Q: What does LC-ωPBE-D3(BJ)/SMD//B3LYP-D4 with no outer waters and a literature proton hydration energy give for the aqueous equilibrium [Ti(OH)4(H2O)2] + H3P2O7⁻ + H⁺ ⇌ [TiO(H2P2O7)(H2O)3] + 2 H2O (ligand, in any protonation state: pyrophosphate) (remark: not checked against measurements, and ωB97M-V/SMD's mean absolute error on binding constants is 8.1 log units)?
A: The log K value for the reaction at 25 °C is 20.7.

Q: What does r2SCAN+rVV10 give for the reaction Ge2H6(g) → GeH3* + GeH3* (dissociative adsorption) at the two atoms of one dimer (bare Ge and bare Ge) on otherwise H-covered Ge(001) with a (2×1) reconstruction (lateral cell area of 2.56 nm²) (remark: not checked against measurements)?
A: The E_ads of the unreacted molecule (negative = bound) is -0.54 eV and the reaction energy ΔE, separated reactants → product, at the most favorable site found is -2.13 eV.

Q: What does RPBE on rescaled rev-vdW-DF2 geometries give for substitutional Sb at a top-layer Al site of the Al-terminated Al3Ta(110) surface (remark: the same calculation in rev-vdW-DF2 missed its lab check on pure metals)?
A: The substitutional impurity formation energy (μ_Sb set by gaseous SbH3 minus 3/2 H2, μ_Al by bulk solid Al) is -1.35 eV and the segregation energy relative to the equivalent site 5.3 Å below the surface (negative if this site is favored) is -1.85 eV.

Task: estimate the HSE06 on r2SCAN geometries result for an O atom (bonded to 3 In and 1 Zn; 3.14 Å from the defect) at interstitial H (charge -1; as H on metal; nearest metals In at 1.8 Å, In at 2.3 Å, In at 2.4 Å, Zn at 2.7 Å and In at 3.4 Å) in a-InGaZnO (In:Ga:Zn = 5:1:3) (remark: such values missed their lab check; a learned potential made the glass; usually not the lowest form at this charge; includes a lasting rearrangement of the glass).
Answer: ¹⁷O quadrupolar coupling constant C_Q 1.45 MHz

Task: estimate the ωB97X-D3(BJ) result for gaseous Rh(allyl)2⁺ (singlet, cation of: bis(allyl)rhodium).
Answer: smallest rhodium–carbon internuclear separation (central atom to ligand) 2.049 Å, longest Rh–C distance from the central atom to a ligand 2.171 Å and allyl-Rh-allyl angle 136 degrees

Q: What does r2SCAN-D4//ωB97X-D3(BJ) give for the gas-phase dissociation SiMe3(SMe) → SiMe3 + SMe (remark: not checked against measurements)?
A: The bond cleavage energy at 0 K is 3.65 eV.

Task: estimate the rev-vdW-DF2 on r2SCAN+rVV10 geometries result for the reaction Si-O + H2O → Si-OH + H-O of one molecule with one Si-O bond in a-ZrSiO4 (for cleavage of one typical Si–O bond of length 1.64 Å, Si center bound to 4 O, departing O bound to 1 Si and 2 Zr, angles at O of 113° and 132° to the bond) (remark: barely checked against measurements; a learned potential made the glass; other bonds change too; probably about 0.2 eV too low, to judge by coupled cluster on molecules; the search is unsure in glasses with a metal; the highest of 3 saddles; the H passes by way of another atom; a higher saddle may lie on the way).
Answer: relative TS energy ΔE_TS (w.r.t. the gas-phase reactant and guest-free glass) 1.26 eV

Task: estimate the r2SCAN+rVV10 result for a free-standing (100) film of 6 cation layers cut from non-polar orthorhombic (Pbcn) ZrO2 (indexed on a 5.0 × 5.6 × 5.2 Å cell, with 2 H2O taken up on each face per 29 Å² cell) (remark: not checked against measurements).
Answer: polymorph energy of the bulk from which the slab was cut, measured from the monoclinic (P21/c) bulk 142.5 meV per cation

Task: estimate the transition-state theory on optB88-vdW//r2SCAN+rVV10 result for the reaction SiH3(nBu) → SiH2(nBu)* + H* (SiH3(nBu) = butylsilane) on pristine Cu(111) (0.88 nm² surface unit cell, gas-phase pressure of 10 Pa) (remark: r2SCAN+rVV10 missed its lab check on sticking probabilities; assumes that the H is carried off; no saddle was found).
Answer: log₁₀ of the net reaction rate per surface site (s⁻¹) at 150 °C, side reactions ignored 4.4, log₁₀ of the net reaction rate per surface site (s⁻¹) at 250 °C, side reactions ignored 4.4, log₁₀ of the net reaction rate per surface site (s⁻¹) at 350 °C, side reactions ignored 4.3 and log₁₀ of the net reaction rate per surface site (s⁻¹) at 450 °C, side reactions ignored 4.3

Q: What does B2GP-PLYP-D3(BJ)//ωB97X-D3(BJ) give for the gas-phase dissociative electron attachment e⁻ + Ta(vinyl)F4 → Ta(vinyl)F3⁻ + F (remark: not checked against measurements)?
A: The 0 K thermochemical threshold energy is 4.88 eV.

Task: estimate the transition-state theory on PBE0-D3(BJ) result for the gas-phase reaction Ti(NMe2)3(OEt) → TiH(NMe2)3 + MeCHO (remark: not checked against measurements; the saddle lies below the separated products).
Answer: log10 of the high-pressure-limit rate constant in s⁻¹ at 200 °C -12.3, log10 of the high-pressure-limit rate constant in s⁻¹ at 300 °C -7.9 and log10 of the high-pressure-limit rate constant in s⁻¹ at 400 °C -4.7

Q: What does RPBE ΔSCF on r2SCAN+rVV10 geometries give for a Cl atom (bonded to Ga) of intact adsorbed GaCl3 on bare NiAl(110) (coverage 1.08 per nm²) (remark: its lab check passed, but had no case like this; at best metastable, as a reacted form is lower)?
A: The Cl 2p3/2 core-electron binding energy (CEBE) from E_F on a scale anchored to one measured line is 198.30 eV.

Task: estimate the r2SCAN+rVV10 result for a Si dangling bond (backed by two C and one N) near the interface of nitrided SiO2 on 4H-SiC(11-20) (0.6 Å into the 4H-SiC from interface 1, total charge 0, reaction: Si-H + HF → Si-F + H2) (remark: one path at one site in one model; not checked against measurements).
Answer: E_TS − E_IS 1.20 eV

Q: What does DFT-r2SCAN give for an O atom (bonded to 1 In, 1 Ga and 2 Zn; 2.39 Å from the defect) at interstitial H (charge -1; as H on metal; nearest metals Ga at 1.6 Å, Ga at 2.2 Å, In at 2.2 Å, Ga at 2.8 Å and Zn at 3.0 Å) in amorphous InGaZnO4 (cooled at 270 K/ps) (remark: not checked against measurements; a learned potential made the glass; usually not the lowest form at this charge; without the cell's charged background, about 0.2 eV higher per unit of positive charge; with the core hole its sign may differ)?
A: The initial-state O 1s core-level binding energy shift relative to the O average in the defect-free film is 0.24 eV and the initial-state ΔBE(O 1s) vs. the same atom without the defect is -0.10 eV.

Task: estimate the HISS result for a Si dangling bond (backed by three O) with added Cl near the interface of SiO2 on Si(110) (d_int = 4.3 Å (in a-SiO2, from interface #2)) (remark: one site in one model; the site was built around H, so may be tight; a lower structure may be missing; not checked against measurements).
Answer: reaction energy ΔE for passivation with a reservoir of Cl2 molecules (Fermi level in the middle of the silicon band gap, negative when exothermic) -3.18 eV and reaction energy for passivation by HCl with release of 1/2 H2 (E_F at Si mid-gap, negative = exothermic) -2.16 eV

Q: What does DFT-r2SCAN give for a Hf-site vacancy in monoclinic hafnium oxide (P21/c) (spin state with total moment 1 μB for defect charge -3 and 0 μB for defect charge -4) (remark: one charge is never the lowest (negative U); the host also self-traps holes; from an extrapolated curve; such barriers missed their lab check, and real ones can be far lower)?
A: The classical barrier for hole capture at charge state -4 (configuration-coordinate diagram) is 0.04 eV and the ΔE_b for h⁺ capture (Marcus), initial charge state -4 is 0.00 eV.

Task: estimate the ωB97M-V//ωB97X-D3(BJ) result for gaseous LaCl2(C2H4) (name: dichloro(ethylene)lanthanum) (remark: not checked against measurements).
Answer: adiabatic ionization energy (AIE) 6.10 eV

Q: What does harmonic transition-state theory on optB88-vdW//rev-vdW-DF2 give for the reaction Ru(cymene)(chd)* → Ru(chd)* + cymene* on Ru(10-15) (chd: 1,3-cyclohexadiene, cymene: p-cymene) (remark: the same calculation in rev-vdW-DF2 missed its lab check on barriers; the barrier may be far too high, as the path may not begin at the reactant's lowest pose)?
A: The log10(k_f/s⁻¹) at 200 °C is 2.3, the log10(k_f/s⁻¹) at 300 °C is 4.1, the log10(k_f/s⁻¹) at 400 °C is 5.4, the log10 of the reverse rate constant in s⁻¹ at 300 °C, per site at unit coverages is -0.7 and the reactive sticking coefficient at 300 °C (log10) is 0.0.

Q: What does scalar-relativistic r2SCAN give for the Li + Pd system (two neutral atoms in free space) (lowest-lying state found, unrestricted orbitals)?
A: The N_α − N_β at R = 1.4 Å is 1, the N_α − N_β at R = 1.5 Å is 1, the N_α − N_β at R = 1.6 Å is 1 and the N_α − N_β at R = 1.8 Å is 1.

Q: What does PBE0-D3(BJ)/SMD//B3LYP-D4 give for Si–Si backbond rupture by OH⁻ in an aqueous medium at a Si(100) site modeled as SiH2-Si on an edge of a Si10 cage with H termination (1 M etchant, 3 more waters treated explicitly, associative channel) (remark: this method missed its lab check)?
A: The Δ‡G at 25 °C (greatest increase from the reactants or any preceding local minimum) is 57.7 kJ mol⁻¹ and the log10 k (Eyring, per bond, k in s⁻¹, 25 °C, 1 M etchant) is 2.7.

Task: estimate the r2SCAN+rVV10 result for H-adsorbed W(110) (θ = 10.6 H/nm², initially adsorbate-free surface) (A = 0.85 nm² per surface cell) (remark: from a provisional projection).
Answer: pre-modification mean ICOHP of the W-W back bonds that survive, at surface W that becomes bonded to 2 added H -2.60 eV and average back-bond ICOHP to W after surface modification (unbroken bonds, surface W with 2 added H) -2.44 eV

Q: What does rev-vdW-DF2 give for P in place of one Si atom 0.5 Å below the Si-terminated tetragonal WSi2(112) surface (remark: this method missed its lab check on pure metals)?
A: The substitutional impurity formation energy (μ_P set by gaseous PH3 minus 3/2 H2, μ_Si by bulk solid Si) is -0.75 eV and the segregation energy relative to the equivalent site 4.4 Å below the surface (negative if this site is favored) is -0.46 eV.

Q: What does RPBE on rescaled rev-vdW-DF2 geometries give for S in place of one Nb atom 4.6 Å below the Nb(110) surface (remark: the same calculation in rev-vdW-DF2 missed its lab check on pure metals)?
A: The substitution energy ΔE_sub (S reservoir: H2S gas minus H2, Nb reservoir: solid Nb) is 0.08 eV.

Task: estimate the rev-vdW-DF2 result for Co(C2H4)_ads → Co_ads + C2H4_ads on cobalt (0001) (remark: this method puts whole depositions too far uphill).
Answer: ΔE of reaction with adsorbates at infinite separation 0.06 eV

Task: estimate the DFT-r2SCAN result for Cl on the As site in zinc-blende gallium arsenide (charge-neutral defect, Cl displaced from the lattice site after relaxation).
Answer: distance r(Cl–Ga) to the 2 nearest Ga atoms adjacent to Cl or to its site before relaxation 2.41 Å and interatomic distance between Cl and the 3rd through 4th nearest of the gallium atoms neighboring it or its unrelaxed position 2.97 Å

Task: estimate the RPBE//rev-vdW-DF2 result for TiCl2* dissociation to TiCl* + Cl* on the (110) face of the γ phase of TiAl, Al-terminated (remark: this method puts whole depositions too far uphill; may include the slab's own magnetism).
Answer: ΔE of reaction with adsorbates at infinite separation 0.68 eV

Q: What does r2SCAN+rVV10 give for Ca-Ta co-doped wurtzite AlN with 4.17% Ca and 2.08% Ta on the cation sites (σ = 0, Al45Ca2TaN48 SQS (one configuration), lowest path found for P reversal of 48 f.u., no constraint on the path)?
A: The volume per cation at the transition state is 21.86 Å^3, the saddle-point c/a ratio is 1.623 and the calculated energy gap (at the transition state) is 3.19 eV.

Q: What does r2SCAN+rVV10 give for P21/c HfO2 with 12.5% of the cations replaced by Lu and 12.5% by Nb (fully relaxed Hf24Lu4Nb4O64 supercell, one special quasi-random structure) (remark: not checked against measurements)?
A: The minimum pseudocubic lattice parameter is 5.094 Å, the intermediate-length cell edge in the pseudocubic setting is 5.195 Å and the largest pseudocubic lattice parameter is 5.259 Å.

Task: estimate the rev-vdW-DF2 result for Si2H6* on (CH3)3CN-precovered Mo(110), 1.7 (CH3)3CN nm⁻² (lateral cell area: 1.75 nm²) (remark: this method missed its lab check on clean surfaces; an adsorbed state may be short-lived; only a state on top of the layer, and a chemisorbed one may have been missed; it may split as it lands).
Answer: adsorbate binding energy (negative = attractive) -0.30 eV

Q: What does HSE06 ΔSCF on r2SCAN geometries give for an O atom (of a hydroxyl; neighbours Zn at 1.96 Å (which has 4 O), In at 2.08 Å (5 O); H at 0.976 Å; 0.98 Å from the defect) at interstitial H (charge -1; as a hydroxyl; nearest metals Zn at 2.4 Å, Zn at 2.4 Å, In at 2.5 Å, In at 2.6 Å and Zn at 3.4 Å) in amorphous In-Zn-O with In:Zn = 1:3 (remark: a learned potential made the glass; it may ionize in a larger cell; metals trap two of the electrons, and in HSE06 such forms are almost never as stable as charge +1; without the cell's charged background, about 0.2 eV higher per unit of positive charge)?
A: The O 1s BE shift vs. mean O BE of the defect-free film is 0.73 eV.

Task: estimate the RPBE-D3//r2SCAN+rVV10 result for AlMe3 adsorbed on fluorinated bixbyite In2O3(111), with 3.4 bridging F per nm² (coverage 0.56 per nm², intact) (remark: not checked against measurements; at best metastable, as a reacted form is lower in r2SCAN+rVV10).
Answer: energy of adsorption from one-half of an isolated hexamethyldialuminum molecule -1.00 eV

Task: estimate the r2SCAN+rVV10 result for a neutral Ge atom on Si's site in clean Si(001)-(2×1) with its surface layer replaced by Ge (lateral cell area of 2.36 nm²).
Answer: average bond length between Ge in the second atomic layer and its host neighbors 2.44 Å, mean length of the Ge atom's bonds to the host (in the third atomic layer (between the dimer rows)) 2.41 Å, mean length of the Ge atom's bonds to the host (in the third atomic layer (under a dimer row)) 2.41 Å, mean length of the Ge atom's bonds to the host (in the fourth atomic layer (between the dimer rows)) 2.41 Å, mean length of the Ge atom's bonds to the host (in the fourth atomic layer (under a dimer row)) 2.38 Å and mean distance from germanium in the sixth atomic layer to its bonded host neighbours 2.39 Å